We ran PBEsol on a P substitutional on Ge (site 1 of 5) in C$_{3}$Ge$_{5}$Si$_{5}$Sn$_{3}$ [Pm] (1 out of 10) and found that its ΔE$_{sub}$ is -0.3 eV.
When a B substitutional on C (next to 3 Hf and 3 Zr) in C$_{2}$Hf$_{2}$N$_{3}$Zr$_{3}$ [R3m] (1 out of 8) is calculated with r2SCAN+SOC (remark: doubtful: it includes the strain energy of another functional's geometry), the ΔE$_{sub}$ is 1.3 eV.